## Al2BiSbO8 (No. 71)
LDA results
average electron effective mass: 0.21 m0

## NbVC (No. 11)
HSE06 results
softest optical mode frequency at q = 0 (negative if unstable): 166.0 cm-1

## La2Ni2GeAs (No. 187)
r²SCAN results
ρab (phonon-limited, 300 K): 32.53 μΩ-cm
phonon-limited resistivity along the c axis at 300 K: 625.2 μΩ-cm
λ: 0.340
electronic mean free path ℓ at 300 K: 5.510 nm

## Pb3Hg3SeTe5 (Pmm2), on the lattice of Cd3Hg3SeTe5
HSE06 results
calculated minimum direct band gap: 1.105 eV

## Pb2Sn3HgSe6 (No. 8)
HSE06 results
calculated minimum direct band gap: 0.936 eV

## Ca2Zn3CdSe4Te2 (No. 1)
PBEsol results
polycrystalline transverse sound velocity: 1.815 km/s
elastic Debye temperature θD: 204.5 K

## SrZnInGe2 (No. 44)
PET-OMAD-S (machine-learned potential) results
remark: without LO-TO splitting
ω_max(Γ): 215 cm-1

## ZnNi2V2O8 (No. 64)
HSE06 results
density: 4.855 g/cc
average nearest-neighbour interatomic distance: 1.779 Å
cell parameter a: 6.027 Å
lattice constant b: 11.39 Å
lattice parameter c: 8.225 Å
average distance from Zn to its 6 nearest neighbors: 2.104 Å

## Y2Si3 (No. 43)
PBEsol results
elastic Debye temperature θD: 414.1 K

## L12 Mn3Ge (No. 221), biaxial ε∥ = +2%, (001) plane
LAK results
net spin moment: 2.95 Bohr magnetons per atom
measured: unstrained Mn3Ge (D0_22, I4/mmm): saturation moment per atom = 0.23 μB (298 K, composition Mn3.4Ge)

## orthorhombic WSnO4, biaxial ε∥ = +0.75%, (100) plane
PBEsol results
strain energy per atom: 0.838 meV/atom
mean biaxial stress (tension positive): 1.279 GPa

## MgSnTe2 (No. 166)
PBEsol results
calculated bandgap energy: 0.00 eV

## YLaCu (No. 63)
PBEsol results
volume: 26.1 Å^3/atom

## NaSbTe2 (P4mm)
r²SCAN results
remark: doubtful: the gap is so narrow that the bands may be inverted
average electron effective mass: 0.08 m0

## Fe3GaSi2 (No. 123)
TPSS results
calculated bandgap energy: 0.00 eV

## ordered HgS0.5Te0.5 (No. 115), biaxial ε∥ = +3%, (001) plane
CHGNet 0.3.0 (machine-learned potential) results
strain energy per atom: 2.631 meV/atom
mean biaxial stress (tension positive): 0.495 GPa